Calculated properties

| Compound | Symmetry | Case | Functional | Remark | Magnetic moment [Bohr magnetons per atom] |
|---|---|---|---|---|---|
| FeNiB2 | Amm2 | +2.4% uniaxial strain along [010] | r²SCAN | - | 0.35 |
| rock-salt NiO | - | - | HSE06 | not the ground state; doubtful | 1.00 |
| rutile VO₂ | #136 | +2.4% biaxial strain in the (001) plane, other dimensions held | PBE | - | 0.33 |
| Co7Ge2Si2 | P3m1 | - | LDA | - | 0.10 |
| perovskite TiFeO₃ | #62 | +1% biaxial strain in the (100) plane | PBEsol | not the ground state | 0.80 |
| double perovskite La₂CrFeO₆ | #148 | +3% uniaxial strain along [1-100] | r²SCAN | - | 0.20 |
| CsCl-type TiCu | - | - | PBE | - | 0.43 |
| La2 O6 Sc1 Ti1 | #123 | at 4 GPa | PBE | doubtful | 0.04 |